Within harmonic phonons (r2SCAN, with PBEsol+U's Born charges), LiTl2CrF6 (Fm-3m) (element: Li) is found to have a single-axis r.m.s. atomic displacement √⟨u²⟩ of Li at T = 0 K (r2SCAN meta-GGA) of 0.1254 angstrom and a single-axis r.m.s. atomic displacement √⟨u²⟩ of Li at T = 298 K (r2SCAN meta-GGA) of 0.274 angstrom.